Calculated properties

Within r2SCAN+rVV10, the reaction [C4H10O3Si]H* + RuO4 → [C4H10O3Si]RuO3(OH)* at a full inhibitor layer of butyltrihydroxysilane (bound by Si(nBu)(OH)3 → SiC4H11O3* + H*; 2.8 per nm²), less one molecule per cell, on methylated amorphous SiO₂ as a model for SiOCH, with 2.8 Si–CH₃ nm⁻² and 1.4 OH nm⁻² (1.45 nm² of surface per supercell) (remark: an unconfirmed saddle; one patch of a glass that a learned potential made; the slab may have a lower form) is found to have an atoms-in-molecules (AIM) charge of the reacting H atom at the transition state of 0.65 e and an atoms-in-molecules (AIM) charge of the reacting Ru atom at the transition state of 2.43 e.